DFT results

PBEsol+U run on Mg4NiO5 in C2/m, spins parallel finished: maximum local spin moment = 1.656 μB
PET-OMat-S (machine-learned potential) run on tetragonal Co3Ti5 in P4/mmm finished: lowest zone-centre optic mode frequency (negative when imaginary) = 79.94 cm⁻¹